Calculated properties

* pristine (111) facet of Ag, ordered monolayer of the amine C4H11N (R-NH2 → RNH2*, R = butyl): optB88-vdW on rev-vdW-DF2 geometries (remark: this kind of calculation missed its lab check; at one density or more, not every molecule is bonded to the surface) optimal packing density among 3.97, 4.63 and 5.56 (lowest energy per molecule) 5.56 molecules/nm²
* pristine (111) facet of Ni, ordered monolayer of the amine C10H6F17N (R-NH2 → RNH2*, R = 1H,1H,2H,2H-perfluorodecyl): optB88-vdW on rev-vdW-DF2 geometries (remark: this kind of calculation missed its lab check) optimal packing density among 2.4, 2.75 and 3.21 (lowest energy per molecule) 2.40 molecules/nm²
* unmodified TiN (100) surface, ordered monolayer of the sulfonic acid C4H10O3S (R-SO3H → RSO3* + ½ H2, R = butyl): BEEF-vdW on rev-vdW-DF2 geometries (remark: this kind of calculation missed its lab check) optimal packing density among 3.2, 3.74 and 4.48 (lowest energy per molecule) 3.20 molecules/nm²
* pristine (111) facet of Al, ordered monolayer of the sulfonic acid C18H38O3S (R-SO3H → RSO3* + ½ H2, R = octadecyl): optB88-vdW on rev-vdW-DF2 geometries (remark: this kind of calculation missed its lab check) optimal packing density among 3.63, 4.15 and 4.84 (lowest energy per molecule) 3.63 molecules/nm²
* pristine (111) facet of Ir, ordered monolayer of the carboxylic acid C7H6O2 (R-COOH → RCOO* + ½ H2, R = phenyl): BEEF-vdW on rev-vdW-DF2 geometries (remark: this kind of calculation missed its lab check) optimal packing density among 3.93, 4.49 and 5.24 (lowest energy per molecule) 3.93 molecules/nm²
* bare Rh(111), ordered monolayer of the thiol C12H23F3S (R-SH → RS* + ½ H2, R = 12,12,12-trifluorododecyl): r2SCAN+rVV10 on rev-vdW-DF2 geometries (remark: this kind of calculation missed its lab check) optimal packing density among 3.22, 4.02 and 4.6 (lowest energy per molecule) 4.02 molecules/nm²
* bare rutile TiO2(110), ordered monolayer of the sulfonic acid C18H38O3S (R-SO3H → RSO3* + H*, R = octadecyl, H* on a surface anion): BEEF-vdW on rev-vdW-DF2 geometries (remark: this kind of calculation missed its lab check; sensitive to the slab's thickness; at one density or more, not every molecule is bonded to the surface; at one density or more, protons moved, so the layer isn't quite the equation's product) optimal packing density among 2.61, 3.49 and 5.23 (lowest energy per molecule) 2.61 molecules/nm²
* Si(110) surface whose outermost atoms are each bonded to one terminal H, ordered monolayer of the alkene C20H40 (Si-H* + R-CH=CH2 → Si-CH2CH2R*, R = octadecyl): r2SCAN+rVV10 on rev-vdW-DF2 geometries (remark: this kind of calculation missed its lab check) grafting density σ with the lower energy per molecule (tested at 3.19 and 4.79) 4.79 molecules/nm²